DFT results

Compound; Space group; Functional; Result
SrAl3(BO3)4; No. 155; DFT-r2SCAN; "m_e* in the ab plane 6.3 mₑ; m_e*[001] 38 mₑ"
NaMo(SO4)2; No. 147; r2SCAN+U; m_e* in the ab plane 6.4 mₑ
Ca4PdO6; No. 167; DFT-r2SCAN; "m_e* in the ab plane 2.4 mₑ; m_e*[001] 3.2 mₑ"
BaCaAg2As2; No. 164; r2SCAN+rVV10; "m_e* in the ab plane 0.25 mₑ; m_e*[001] 1.4 mₑ"
NaPbCl3; No. 63; r2SCAN+rVV10; "electron effective mass along a 0.40 mₑ; m_e*[001] 0.42 mₑ; b-axis electron effective mass 3.5 mₑ"
Cs3AgCd2Br8; P-3m1; r2SCAN+rVV10; "m_e* in the ab plane 0.31 mₑ; m_e*[001] 0.58 mₑ"
Cs2Rb3KH6; No. 12; r2SCAN+rVV10; "b-axis electron effective mass 0.47 mₑ; effective mass m_n* for electrons 29° away from [101] 0.59 mₑ; effective mass m_n* for electrons 12° away from [10−1] 0.64 mₑ"
Na2ScTiS4; No. 10; DFT-r2SCAN; "electron effective mass in a direction tilted 19 degrees from the a axis 0.69 mₑ; conduction-band effective mass at 19° from the normal to the (001) plane 1.4 mₑ; b-axis electron effective mass 1.9 mₑ"
C20H22N2O; No. 1; r2SCAN+rVV10; "effective mass m_n* for electrons 4° away from [110] 3.9 mₑ; effective mass m_n* for electrons 3° away from [1−10] 8.5 mₑ; conduction-band effective mass at 3° from the normal to the (001) plane 29 mₑ"
C8H12FN7O3; P-1; r2SCAN+rVV10; "effective mass m_n* for electrons 7° away from [101] 12 mₑ; m_e* at 19° from the (010) plane normal 13 mₑ; effective mass m_n* for electrons 19° away from [10−1] 22 mₑ"
CaAgP; No. 11; DFT-r2SCAN; "b-axis electron effective mass 0.090 mₑ; electron effective mass in a direction tilted 14 degrees from the c axis 0.16 mₑ; electron effective mass m* along a direction tilted 14° from the reciprocal axis a* 0.19 mₑ"
KLiCdSe2; No. 156; r2SCAN+rVV10; "m_e* in the ab plane 0.17 mₑ; m_e*[001] 0.28 mₑ"
NaLi3FeH6; No. 166; DFT-r2SCAN; "m_e* in the ab plane 1.0 mₑ; m_e*[001] 1.1 mₑ"
titanium(III) oxide; No. 9; r2SCAN+U; "b-axis electron effective mass 2.7 mₑ; effective mass m_n* for electrons 6° away from [101] 5.3 mₑ; effective mass m_n* for electrons 27° away from [10−1] 11 mₑ"
C5H5N2NaO4; No. 2; r2SCAN+rVV10; electron effective mass along a 2.9 mₑ
La5AgTi2O7S5; No. 62; DFT-r2SCAN; b-axis electron effective mass 1.3 mₑ
Ca3PuN4; No. 12; DFT-r2SCAN; "b-axis electron effective mass 1.1 mₑ; m_e*[001] 6.9 mₑ"
C7H7ClO2S; No. 14; r2SCAN+rVV10; "electron effective mass in a direction tilted 11 degrees from the a axis 2.9 mₑ; b-axis electron effective mass 11 mₑ; conduction-band effective mass at 11° from the normal to the (001) plane 12 mₑ"
C15H14F2N2Si; No. 2; r2SCAN+rVV10; "electron effective mass in a direction tilted 11 degrees from the a axis 5.1 mₑ; electron effective mass in a direction tilted 14 degrees from the c axis 14 mₑ"
Al(SO4)(OH); No. 15; DFT-r2SCAN; "b-axis electron effective mass 0.49 mₑ; electron effective mass in a direction tilted 14 degrees from the c axis 0.50 mₑ; electron effective mass m* along a direction tilted 14° from the reciprocal axis a* 0.51 mₑ"
K2MgHfTe4; No. 10; r2SCAN+rVV10; "b-axis electron effective mass 0.16 mₑ; effective mass of electrons in the [101] direction 1.2 mₑ"
Ag3Cd2Cl8; No. 12; r2SCAN+rVV10; "b-axis electron effective mass 3.5 mₑ; effective mass m_n* for electrons 7° away from [101] 22 mₑ"
BaPdP; No. 14; r2SCAN+rVV10; "b-axis electron effective mass 0.55 mₑ; electron effective mass in a direction tilted 4 degrees from the c axis 0.83 mₑ; electron effective mass m* along a direction tilted 4° from the reciprocal axis a* 6.7 mₑ"
Zn3Co3(AsO4)4; No. 14; r2SCAN+U; "b-axis electron effective mass 0.39 mₑ; electron effective mass in a direction tilted 11 degrees from the a axis 0.40 mₑ; conduction-band effective mass at 11° from the normal to the (001) plane 0.41 mₑ"